Calculated properties

When lutetium monosilicide (Cmcm, No. 63) (0.2 at.% excess Lu) is calculated with r2SCAN + dilute-defect thermodynamics (remark: this method missed its lab check on diffusion in compounds; a lower path may exist), the sum of effective vacancy formation and migration energies for Si vacancy diffusion along b at 300 °C is 4.70 eV, the apparent b-axis diffusion activation energy at 300 °C, Lu antisite–vacancy complex mechanism, formation plus migration is 4.12 eV, the apparent b-axis diffusion activation energy at 300 °C, Si antisite–vacancy complex mechanism, formation plus migration is 11.92 eV and the Q_eff for b-axis diffusion via divacancies at 300 °C, E_f + E_m is 5.48 eV.